First-principles data

At the PBE level, rutile MoO2 (P42/mnm, tetragonal) (uniaxial [001] strain of +3.6%) shows a mean transverse strain of -1.235 %.
According to PBEsol, MgCaGe2Si2 (R3m, rhombohedral) (uniaxial [1-100] strain of -4.5%) has a mean transverse strain of 1.383 %.
According to PBEsol, Ni3Ru3ZrSc (P-4m2, tetragonal) (uniaxial [110] strain of -0.8%) has a mean transverse strain of 0.256 %.
According to PBE, MoGeSi (I4mm, tetragonal) (uniaxial [110] strain of +4.5%) has a mean transverse strain of -0.556 %.
According to PBEsol, AlSc2Ga3N6 (P3m1) (+1% uniaxial strain along [0001]) has a mean transverse strain of -0.158 %.
According to PBE, PtW (P4/mmm, tetragonal) (uniaxial [110] strain of -1.5%) has a mean transverse strain of 0.593 %.
At the rVV10 level, Zr2SeTe3 (P3m1) (-2.4% uniaxial strain along [1-100]) shows a mean transverse strain of 0.727 %.
According to PBEsol, Al2Ga3Sb5 (R3m, rhombohedral) (uniaxial [1-100] strain of -1.5%) has a mean transverse strain of 0.388 %.
At the PBE level, TaNb2TiCo8 (P3m1) (+1% uniaxial strain along [0001]) shows a mean transverse strain of -0.274 %.
According to PBE, SrSn2Si2 (P-3m1) (+2.25% uniaxial strain along [0001]) has a mean transverse strain of -0.442 %.
At the PBEsol level, NiAs-type TiSb (uniaxial [0001] strain of +1%) shows a mean transverse strain of -0.451 %.
At the PBE level, rhombohedral BaTiO3 (R3m) (+2% uniaxial strain along [0001]) shows a mean transverse strain of -0.148 %.
At the PBEsol level, Mg2SSe (P4/mmm) (-0.75% uniaxial strain along [110]) shows a mean transverse strain of 0.163 %.
According to PBEsol, TiCo6SiGe5 (P6mm, hexagonal) (uniaxial [0001] strain of +0.75%) has a mean transverse strain of -0.216 %.
At the rev-vdW-DF2 level, SnGe4STe4 (R3m, rhombohedral) (uniaxial [11-20] strain of +0.5%) shows a mean transverse strain of -0.154 %.
At the PBE level, AlAg (P-6m2, hexagonal) (uniaxial [0001] strain of +1.6%) shows a mean transverse strain of -0.449 %.